compound & system & theory & remark & shift of the electron barrier (doped less clean) [eV] \\
\hline
4H-SiC(0001) substrate with an Mo(110) contact and interstitial fluorine at their interface & 1.22×10¹⁴ per cm² & r²SCAN & another sort of site lies lower; a lone dopant may differ; an idealized interface; this method failed its lab check on Si and Ge & -0.11 \\
Ti$_{5}$Si$_{3}$(10$\bar{1}$1)/Si(001) contact with Bi dopant atoms on interfacial Si sites & 0.56×10¹⁴ per cm² & r²SCAN & another sort of site lies lower; an idealized interface; this method failed its lab check & 0.03 \\
Sn in place of Si at the interface of NiSi(100) on Si(111) & 0.65×10¹⁴ per cm² & r²SCAN & an idealized interface; this method failed its lab check & -0.02 \\
Pt$_{2}$Si(001) contact to Si(001) with phosphorus substituted for silicon at the interface & 0.84×10¹⁴ per cm² & r²SCAN & the Fermi level reaches a band edge; an idealized interface; this method failed its lab check & -0.23 \\
MoSi$_{2}$(110)/Si(001) contact with As dopant atoms on interfacial Si sites & 1.12×10¹⁴ per cm² & r²SCAN & an idealized interface; this method failed its lab check & -0.05 \\
Ti$_{5}$Si$_{3}$(0001)/Si(111) contact with Sb dopant atoms on interfacial Si sites & 0.65×10¹⁴ per cm² & r²SCAN & an idealized interface; this method failed its lab check & -0.06 \\
NiSi$_{2}$(001) contact to Si(001) with aluminum substituted for silicon at the interface & 1.69×10¹⁴ per cm² & HSE & an idealized interface; the same calculation in r2SCAN failed its lab check & 0.06 \\
PdSi(001)/Si(111) contact with P dopant atoms on interfacial Si sites & 1.3×10¹⁴ per cm² & HSE & a nearly equal site gives another shift; an idealized interface; the same calculation in r2SCAN failed its lab check & 0.05 \\
NiSi(001) contact to Si(001) with gallium substituted for silicon at the interface & 0.56×10¹⁴ per cm² & r²SCAN & an idealized interface; this method failed its lab check & -0.02 \\
H as an interstitial at the interface of CoSi2(001) on Si(001), sevenfold & 0.84×10¹⁴ per cm² & r²SCAN & an idealized interface; this method failed its lab check & 0.01 \\
Ga in place of Si at the interface of ZrSi(001) on Si(111) & 1.95×10¹⁴ per cm² & r²SCAN & an idealized interface; this method failed its lab check & 0.41 \\
Ge in place of In at the interface of TiN(001) on InP(001) & 1.43×10¹⁴ per cm² & HSE & a nearly equal site gives another shift; the Fermi level reaches a band edge; a coarse k-mesh; an idealized interface; the same calculation in r2SCAN failed its lab check on Si and Ge & 0.08 \\
platinum substitution for nickel at the NiGe(101)/Ge(111) interface & 1.79×10¹⁴ per cm² & HSE & a coarse k-mesh; an idealized interface; the same calculation in r2SCAN failed its lab check & -0.03 \\
interstitial H at the WSi$_{2}$(110)/Si(111) interface & 0.49×10¹⁴ per cm² & r²SCAN & another sort of site lies lower; a nearly equal site gives another shift; an idealized interface; this method failed its lab check & -0.07 \\
C_Ge or C_Si substitutional defect at the PtSi(110)/Si$_{0.5}$Ge$_{0.5}$(111) interface & 0.63×10¹⁴ per cm² & r²SCAN & another sort of site lies lower; the Fermi level reaches a band edge; an idealized interface; this method failed its lab check & -0.01 \\
In in place of Si at the interface of NiSi(212) on Si(001) & 0.56×10¹⁴ per cm² & r²SCAN & an idealized interface; this method failed its lab check & -0.02 \\
interstitial Cl at the HfSi$_{2}$(010)/Si(001) interface & 0.42×10¹⁴ per cm² & r²SCAN & another sort of site lies lower; an idealized interface; this method failed its lab check & 0.00 \\
platinum substitution for nickel at the NiSi(212)/Si(001) interface & 1.69×10¹⁴ per cm² & r²SCAN & an idealized interface; this method failed its lab check & 0.01 \\
NiSi(100)/Si(111) contact with Ge dopant atoms on interfacial Si sites & 1.3×10¹⁴ per cm² & r²SCAN & an idealized interface; this method failed its lab check & -0.01 \\
Pt$_{2}$Si(001) contact to Si(001) with carbon substituted for silicon at the interface & 1.69×10¹⁴ per cm² & HSE & another sort of site lies lower; a lone dopant may differ; an idealized interface; the same calculation in r2SCAN failed its lab check & 0.09 \\
B in place of Ge at the interface of Y3Ge5(0001) on Ge(111) & 1.2×10¹⁴ per cm² & r²SCAN & the Fermi level reaches a band edge; an idealized interface; this method failed its lab check & 0.37 \\
Sc in place of Ti at the interface of C54-TiSi2(311) on Si(111) & 0.43×10¹⁴ per cm² & r²SCAN & an idealized interface; this method failed its lab check & -0.02 \\